low-density a-InGaZnO$_{4}$ model with ρ = 5.24 g·cm⁻³, Zn atom (bonded to 3 O; to 4 O without the defect; 3.09 Å from the defect) at an O vacancy (charge +2; the missing O was bonded to 1 In, 1 Ga and 1 Zn; nearest metals In at 1.8 Å, Zn at 2.1 Å, Ga at 2.5 Å, Zn at 2.8 Å and Zn at 3.1 Å) | DFT-r2SCAN (remark: not checked against measurements; a learned potential made the glass; includes a lasting rearrangement of the glass; without the cell's charged background, about 0.2 eV higher per unit of positive charge; with the core hole its sign may differ) | ΔE$_{B}$(Zn 1s, initial state) with respect to the pristine-film Zn average 0.46 eV | Zn 1s BE shift (initial state only, same atom, defective minus pristine) 0.47 eV
amorphous SiO$_{2}$ with 4.1 OH groups/nm², Si atom (in Cl4HOSi2; bonded to O, Cl and Si, and to O of the surface) of the adsorbed product of the step O-Si(SiCl3)Cl2* + H2O → O-Si(SiCl3)Cl(OH)* + HCl (earlier: Si2Cl6 binds at O-H and loses Cl as HCl; SiCl3 = trichlorosilyl), areal coverage of 0.69 per square nanometer | r²SCAN ΔSCF on r²SCAN+rVV10 geometries (remark: its lab check passed, but had no case like this; one small patch, and a learned potential made the glass; the surface is metastable, as it has a lower form; the product may have lower forms) | Si 2p3/2 XPS binding energy referred to the vacuum level of the surface before adsorption and calibrated to a single measured peak 108.06 eV | XPS chemical shift of Si 2p3/2 from the substrate component -0.80 eV | Si 2p3/2 BE shift from the substrate line (initial-state part only) -0.41 eV | final-state term of ΔE$_{B}$(Si 2p3/2) relative to the substrate peak -0.39 eV